DFT results

CoCaC2 in Amm2 by the RPA on formation and cohesion (on r2SCAN's orbitals) -> cohesive energy by the RPA 5.07 eV per atom
MnCl2 in P-3m1 by DFT-r2SCAN -> largest atomic moment 4.45 μB, magnetisation 0.00 T, lead of parallel spins over the best other order -2 meV per magnetic atom
Al2CO (aluminium monoxycarbide) in R-3m, start: r²SCAN by G₀W₀@r2SCAN -> least direct gap by G0W0 from r2SCAN 2.30 eV, excess of the least direct gap over the band gap by G0W0 from r2SCAN 0.00 eV
GaAg3La4 in Pmm2 by DFT-r2SCAN (remark: the magnetic order is undecided) -> net magnetic moment 0.17 μB per atom